DFT results

PBEsol gives In4Ga2PAs5 [Cm] an average bond length from Ga to its 4 closest atoms of 2.471 angstrom.
LDA predicts that a Va_Al× center in AlGa₂P₂As [#156] (simulation box of 24 atoms) has a mean radial shift ⟨Δr⟩ of the defect's first neighbours (negative if inward) of -0.252 angstrom and a maximum displacement of a host atom from its unrelaxed position of 0.276 angstrom.